Calculated properties

At the transition-state theory on PBEsol with r2SCAN+rVV10's prefactor level, a single Cu adatom on Mo(110) with W in a quarter of its top layer (remark: not checked against measurements; the added element's arrangement is assumed) shows a surface-diffusion hop rate per path, lowest-barrier direction, 25 °C of 2.6e+06 s⁻¹, a surface-diffusion hop rate per path, lowest-barrier direction, 100 °C of 3.6e+07 s⁻¹, a surface-diffusion hop rate per path, lowest-barrier direction, 250 °C of 7.2e+08 s⁻¹ and a surface-diffusion hop rate per path, lowest-barrier direction, 400 °C of 3.8e+09 s⁻¹.
According to transition-state theory on r2SCAN+rVV10, a single Zn adatom on one layer of pseudomorphic Zn on Cu(100) (remark: not checked against measurements; the added element's arrangement is assumed) has a surface-diffusion hop rate per path, lowest-barrier direction, 25 °C of 2.1e+08 s⁻¹, a surface-diffusion hop rate per path, lowest-barrier direction, 100 °C of 1.5e+09 s⁻¹, a surface-diffusion hop rate per path, lowest-barrier direction, 250 °C of 1.4e+10 s⁻¹ and a surface-diffusion hop rate per path, lowest-barrier direction, 400 °C of 5e+10 s⁻¹.
At the transition-state theory on RPBE with r2SCAN+rVV10's prefactor level, a single Rh adatom on one layer of pseudomorphic Rh on Ru(0001) (remark: not checked against measurements; the added element's arrangement is assumed) shows a surface-diffusion hop rate per path, lowest-barrier direction, 25 °C of 5.3e+09 s⁻¹, a surface-diffusion hop rate per path, lowest-barrier direction, 100 °C of 1.7e+10 s⁻¹ and a surface-diffusion hop rate per path, lowest-barrier direction, 250 °C of 6.7e+10 s⁻¹.